Simulation summary

RPBE on rescaled PBEsol geometries predicts that the (5 3 -1) surface of Rh (Fm-3m) (unreconstructed, vicinal to (110)) (remark: not checked against measurements) has a surface energy per unit area of 2.24 J/m^2.
r2SCAN+rVV10 gives the band of the C-C stretch of CH bonded to two C and Ru (mixed with the bend of CH bonded to two C and Ru; the 4th highest in wavenumber of 4 such; one mode per cell) at the reacting site after the step Ru(EtCp)2 → C14H17Ru* + H* (Ru(EtCp)2 dissociates at a C-H bond of an ethyl's CH3) on p(2×2)-O on Ir(111) at a quarter monolayer in fcc hollows (simulation cell of 1.0 nm²) (remark: the product may have lower forms) an average length of the stretching bonds of 1.429 Å, a longitudinal interatomic force constant (Cartesian IFC) of the bond of 28.0 eV/Å² and a portion of the band attributable to the stated motion of 23 %.
r2SCAN+rVV10 gives a shorted capacitor of polar (Pca21) Hf0.5Zr0.5O2 (001) on Ti-ended TiN(111) and under Ir(111) (8 cation planes thick, ordered alloy, rock-salt TiN and fcc Ir strained to fit the film, abrupt single-domain model, polarization counted from cubic fluorite, polarized away from the top interface, at the interface that the polarization points toward) (remark: not checked against measurements; the top electrode is strained by up to 6.9%; the film became distorted at an interface; the film reconstructed here) a height of the first electrode layer above the film's outermost cations of 2.66 Å, a buckling of the interfacial electrode plane of 0.15 Å, an area-normalized Bader charge of the adjacent half-electrode of 5.92 e/nm², a mean O Bader charge (outermost O sites of the film) of -1.42 e and a maximum height of the film's O atoms above its outermost cation plane of 1.56 Å.
harmonic transition-state theory on rev-vdW-DF2 predicts that the reaction NiCp(NO)* → Ni(cyclo[CCHCHCHCH])(NO)* + H* on Ni/Si-terminated NiSi(111) precovered with 7.8 Ni per nm² (1.16 nm² cell) (remark: this method missed its lab check on clean surfaces' barriers; may be too fast, as any rise to the separated fragments isn't counted) has a lg(k_fwd/s⁻¹) at 200 °C of 5.8, a lg(k_fwd/s⁻¹) at 300 °C of 7.0, a lg(k_fwd/s⁻¹) at 400 °C of 7.8 and a common logarithm of the reaction probability per molecule striking the surface from the gas at 300 °C of 0.0.
HISS gives substitutional Ga on the In site adjacent to an In monovacancy (GaIn–VIn) in bixbyite indium(III) oxide (Ia-3, #206) (In sites: CN = 6 to O, d_avg = 2.19 Å, and CN = 6 to O, d_avg = 2.19 Å, M = 2 μB (q = +1), 1 μB (q = 0)) (remark: the same atoms are lower as another defect; the host also self-traps holes; such barriers missed their lab check, and real ones can be far lower) a Marcus hole-capture barrier, q = 0 of 0.00 eV.
B3LYP-D4/C-PCM gives the second transition state in the aqueous cleavage of the Si-H bond of SiF3-H by HF with H3O⁺ (3 further explicit waters, etchant at 1 mol/L, its parts already together, associative path; at this point: Si-H breaks and H transfer) a distance between the central Si and the leaving H of 1.637 Å and an absolute value of the imaginary frequency of 569 1/cm.
r2SCAN+rVV10 predicts that a freestanding (101)-oriented HfO2 thin film 8 cation layers thick, cut from the ferroelectric orthorhombic Pca2_1 phase (c-axis polarization, substitution of 2 Cl for one O on both sides of the slab (1 per side, cell area 36 Å²)) (remark: not checked against measurements; it may have no barrier to the lower form; only metastable) has an interlayer relaxation between cation layers 1 and 2 relative to the bulk (numbered from the positive polar surface) of -11.8 %, an interlayer relaxation between cation layers 2 and 3 relative to the bulk (numbered from the positive polar surface) of 4.0 %, an interlayer relaxation between cation layers 3 and 4 relative to the bulk (numbered from the positive polar surface) of 3.3 %, an interlayer relaxation between cation layers 4 and 5 relative to the bulk (numbered from the positive polar surface) of 1.5 %, an interlayer relaxation between cation layers 5 and 6 relative to the bulk (numbered from the positive polar surface) of 0.3 % and an interlayer relaxation between cation layers 6 and 7 relative to the bulk (numbered from the positive polar surface) of 5.9 %.
HSE06 on r2SCAN geometries predicts that a Ga atom (bonded to 4 O; 3.12 Å from the defect) at interstitial H (charge -1; as H on metal; nearest metals Ga at 1.6 Å, Ga at 2.1 Å, In at 2.9 Å, Ga at 3.0 Å and Ga at 3.0 Å) in amorphous In-Ga-O with In:Ga = 1:5 (remark: such values missed their lab check; a learned potential made the glass; usually not the lowest form at this charge) has a ⁷¹Ga C_Q of 14.7 MHz.
PBE0-D3(BJ) on r2SCAN+rVV10 geometries predicts that the reaction Si-O + CH3OH → Si-OCH3 + H-O of one molecule with one Si-O bond in organosilicate glass (SiCOH) with CH2 as a quarter of its bridges (modelled as Si32C16O48H32) (at one 1.64 Å bond picked for a low transition state, with the attacked Si bonded to 3 O and 1 C, and the leaving O to 2 Si at an angle of 131° to the bond) (remark: the glass is a bond-switching model) has a calculated E_g (Γ point, unreacted cell without the molecule) of 7.13 eV, a calculated supercell band gap at Γ with the unreacted molecule nearby of 7.21 eV and a calculated E_g(Γ) of the product cell of 7.20 eV.
HSE06 ΔSCF on r2SCAN geometries predicts that a Ga atom (neighbours O at 1.82, 1.85 and 1.86 Å; H at 1.57 Å; nearest metal Ga at 3.14 Å; 1.57 Å from the defect) at an O vacancy holding one H (charge -1; as H on metal; the missing O was bonded to 1 In and 2 Ga; nearest metals In at 1.7 Å, Ga at 1.9 Å, Ga at 2.4 Å, In at 3.2 Å and Ga at 3.4 Å) in amorphous In-Ga-O with In:Ga = 2:1 (remark: not checked against measurements; a learned potential made the glass; it may ionize in a larger cell; metals trap two of the electrons, and in HSE06 such forms are almost never as stable as charge +1; without the cell's charged background, about 0.2 eV higher per unit of positive charge) has a ΔE_B(Ga 2p) with respect to the pristine-film Ga average of -0.52 eV.
r2SCAN on HSE06 geometries predicts that substitutional W on the Hf site adjacent to a Zr monovacancy (WHf–VZr) in ordered Hf0.5Zr0.5O2 (Pc, #7) (polar orthorhombic phase, Hf and Zr in alternate (001) planes, charge -3, spin 1/2, about C1 symmetry, nucleus: O with 1 W at 1.94 Å, 1 Zr at 2.21 Å and 1 Hf at 2.24 Å, 1.94 Å from the atom with the most spin) (remark: in a test radical the isotropic part was over 25% off the all-electron value) has a ¹⁷O isotropic hyperfine coupling constant of -5.65 MHz and an A_dip(¹⁷O) (A∥ = A_iso + 2A_dip) of -8.66 MHz.
r2SCAN-D4/SMD//B3LYP-D4 with 12 explicit outer waters predicts that the F⁻ binding step [CeF4(H2O)3]⁻ + F⁻ ⇌ [CeF5(H2O)]²⁻ + 2 H2O in water (remark: the same calculation in ωB97M-V/SMD missed its lab check; the method's mean absolute error on like measurements is 2.9 log units; Ce's f orbital was held fixed, which can move it by several kJ/mol) has a base-10 logarithm of the binding constant K at 25 °C of -2.8.
RPBE gives Co diffusion along the Σ7 (21-30)[0001] symmetric tilt grain boundary in hcp Ru (remark: the same calculation in r2SCAN missed its lab check) an activation energy for migration of the Co–vacancy pair on Ru sites along [0001] of 1.75 eV and an activation energy for migration of the Co–vacancy pair on Ru sites along [4-510] of 2.61 eV.
r2SCAN predicts that substitutional Cd on the Ga site adjacent to a Ga monovacancy (CdGa–VGa) in wurtzite gallium(III) nitride (total magnetic moment 2 μB for q = -2 and 1 μB for q = -3) (remark: the pair isn't bound at some charges; this method missed its lab check) has a charge-state transition level (2−/3−) referenced to the VBM of 1.66 eV and a charge-state transition level (2−/3−) under the CBM of 0.71 eV.
r2SCAN+rVV10 predicts that the non-polar Pbcn phase of HfO2 with 6.25% of the cations replaced by Tm and 1.56% of the O sites vacant for charge compensation (σ = 0, single SQS configuration, Hf30Tm2O63) has an average Bader charge of Tm of 2.21 e, an average Bader charge of Hf of 2.73 e and an average Bader charge of O of -1.37 e.
r2SCAN predicts that Al_Ga with added F near the a-HfO2/a-InGaZnO4 interface (d_int = 1.0 Å (in a-InGaZnO4, from interface #1)) (remark: one site in one model; the passivant doesn't stay bonded at the defect; includes a wider rearrangement of the stack; not checked against measurements) has an E_b (positive if bound) vs. interstitial F 5.0 Å into amorphous InGaZnO4, E_F at the valence band maximum of amorphous InGaZnO4 of 1.91 eV and a F binding energy relative to interstitial F 5.0 Å into a-InGaZnO4, positive if bound, E_F at midgap of a-InGaZnO4 of 0.40 eV.
HSE06 ΔSCF gives a Si atom (bonded to 3 Si at 2.35 to 2.42 Å; 3.5 Å from the defect's centre; 6.8 Å into the Si from the other interface) at a Si vacancy (charge -2; 8.6 Å into the Si from the interface) in a stack of SiO2/Si(110) (remark: atoms' shifts narrowly missed their lab check; one small model of the interface; the frozen core made Si's shifts 12% too large in test molecules) a Si 2p binding energy shift with respect to the average in the interior of defect-free silicon of -1.08 eV.
ωB97X-D3(BJ) gives the transition state of the gas-phase silylation Mo(CH2CHCH2)Cp(CO)2 + Si2Cl6 → Mo(SiCl3)Cp(CO)2 + SiCl3CH2CHCH2 (along the singlet reaction coordinate) a distance between the Si and C atoms of the bond being made of 1.88 Å and a MBO of the forming Si–C bond of 0.97.
HISS + one-dimensional multiphonon theory with HSE06 coupling predicts that substitutional P on the C site adjacent to interstitial H (P_C–H_i) in 4H-silicon carbide (C k-site, spin moment 1 μB at q = +1, 0 μB at q = 0, not the ground-state structure at q = +1 but a metastable one) (remark: one charge is never the lowest (negative U); other routes probably dominate; such values missed their lab check badly, and real capture can be far faster) has a direct nonradiative multiphonon electron capture cross section at T = 300 K, initial charge state +1 of 2.8e-22 cm².
HSE06 on r2SCAN geometries predicts that an In atom (with a share of the trapped electrons; neighbours O at 2.12, 2.14 and 2.16 Å; nearest metal Ga at 2.74 Å; 1.78 Å from the defect) at an O vacancy (charge 0; the missing O was bonded to 2 In and 1 Ga; nearest metals In at 1.8 Å, Ga at 1.8 Å, In at 2.5 Å, Ga at 3.6 Å and Ga at 3.6 Å) in amorphous In-Ga oxide (In:Ga = 1:2) (remark: such values missed their lab check, which had only other elements; a learned potential made the glass) has an indium-115 quadrupolar coupling C_Q of -287 MHz and a quadrupolar asymmetry of 0.52.
G0W0@ωB97X-D3(BJ)//ωB97X-D3(BJ) gives gaseous P(tBu) (name: (tert-butyl)phosphorus) (remark: not checked against measurements) a binding energy of the occupied level numbered 13 from the HOMO, degenerate sets counted once of 20.0 eV, a binding energy of the occupied level numbered 14 from the HOMO, degenerate sets counted once of 22.5 eV and a binding energy of the occupied level numbered 15 from the HOMO, degenerate sets counted once of 25.7 eV.
ωB97M-V//ωB97X-D3(BJ) predicts that the gas-phase ligand-exchange reaction TaH2I3 + AlH3 → TaH3I2 + AlH2I has an Eckart tunnelling factor κ at 100 °C for the highest TS of 1, an Eckart tunnelling factor κ at 200 °C for the highest TS of 1, an Eckart tunnelling factor κ at 300 °C for the highest TS of 1 and an Eckart tunnelling factor κ at 400 °C for the highest TS of 1.
r2SCAN on r2SCAN+rVV10 geometries predicts that an O atom (bonded to N of the surface) of reacted O3 (split into H2NO (with NH2 from the slab, with no bond to the surface) and O2 (on Si)) on (101) surface of α-cristobalite SiO2 with NH2 at a coverage of 4.9 nm⁻² (0.61 nm⁻² coverage) (remark: one of several forms of this termination; the surface is metastable, as it has a lower form; other products may be lower; less sure, as electrons probably drifted into a level that the hole pulls down) has a final-state Bader charge of O, including the core-hole charge of -0.25 e and a Bader electrons gained by the adsorbate upon core-hole creation (overestimates the charge transfer) of 0.67.
r2SCAN gives Os diffusion by exchange with a vacancy in Ta2AlC (P6_3/mmc, #194) (Al-site substitutional–vacancy pair, vacancy also on the Al site) a transition-state osmium magnetic moment of 0 μ_B, a saddle-point relaxation volume of -0.1 Å³, a minimum Os-Al distance at the transition state of 2.52 Å and a minimum Os-Ta distance at the transition state of 2.57 Å.